Crystal & Case & Functional & Length of the extra nickel-aluminum bond connecting the two reaction partners [Å] & Mayer bond order of the extra nickel–aluminum bond connecting the two reactant fragments & Length of the extra nickel-carbon bond connecting the two reaction partners [Å] & Mayer bond order of the extra nickel–carbon bond connecting the two reactant fragments & Total Hirshfeld charge of the reactant 1 fragment [e] & net spin population on the first reactant fragment \\
\hline
an intermediate of the gas-phase ligand exchange NiCl2 + Al(CH3)3 → Ni(CH3)Cl + Al(CH3)2Cl & triplet, with both the old and the new bonds & ωB97X-V & 2.34 & 0.29 & 2.23 & 0.46 & -0.15 & 1.80 \\